With PBE0-D3(BJ), we obtain for gaseous PF3 a P-F bond length of 1.57 Å.
With r2SCAN meta-GGA, we obtain for F at the O position adjacent to the F interstitial in m-HfO₂ (global-minimum configuration found for each charge state) (remark: one charge would lose its carrier to a band; not checked against measurements) a (0/-) level relative to the valence band maximum of 4.77 eV, a dε(0/-1)/dP, referenced to the VBM of 20 meV/GPa and a pressure coefficient of E_C − ε(0/-1) of -15 meV/GPa.
Calculations on HF-mediated Si–O bond scission in aqueous Si(OH)₃-OAl(OH)₂(H₂O) (a molecular model of aluminum silicate) (with 3 extra explicit water molecules and 1 M etchant, via an associative route) with ωB97M-V/C-PCM//B3LYP-D4 (remark: this method missed its lab check; includes the metal's uptake of water; the metal may hold too few waters; forms with a further bridge, which can be much lower, were left out) yield a ΔG(TS4) vs. separated reactants (2 H transfers, 25 °C) of 19.2 kJ/mol, a ΔG_IM4 relative to the sum of the isolated reactants (adduct, T = 25 °C) of 1.8 kJ/mol, a ΔG of TS5 (Si–O cleavage) vs. separated reactants at 25 °C of 4.7 kJ/mol and a Gibbs free energy of the product complex relative to the separated reactants at 25 °C of -8.1 kJ/mol.
Calculations on an In atom (neighbours O at 2.08, 2.09, 2.23, 2.23 and 2.25 Å; nearest metal Zn at 3.08 Å; 2.18 Å from the defect) at an O vacancy (charge +1; the missing O was bonded to 1 In and 2 Ga; nearest metals Ga at 1.7 Å, In at 2.2 Å, Ga at 2.5 Å, Zn at 3.0 Å and Ga at 3.5 Å) in reduced-density amorphous InGaZnO₄ (ρ = 5.53 g cm⁻³) with r2SCAN meta-GGA (remark: a learned potential made the glass; it may ionize in a larger cell; this form is never the stable one in HSE06) yield a s-orbital spin population in the atom's PAW sphere of 0.021 electrons, an on-site p spin magnetisation within the PAW radius of 0.017 electrons and a spin-up minus spin-down d occupation in the atom's PAW sphere of 0.009 electrons.